DFT results

DFT-LDA gives S_Cl in CsICl6 (R-3m) (sublattice concentration 1/24) a net spin magnetic moment per cell of 1 μ_B and a highest spin moment of any atom of 0.887 μ_B. vdW-DF2 gives Si_Ga (4-fold site) in inverse spinel Ga2CuO4 (Imma) (sublattice concentration 1/8) a calculated HOMO-LUMO gap of 0.000 eV. MS1 gives Ni_Zn (next to 4 Au and 4 Rh) in Rh-Au-Zn compound Rh3AuZn4 (Pmmm) (sublattice concentration 1/16) (remark: doubtful: it includes the strain energy of another functional's geometry) an energy of substitution of 1.15 eV. HSEsol predicts that the (010) orthorhombic CoMnGe surface (thickness t = 5.6 Å) has a highest spin moment of any atom of 4.167 μ_B.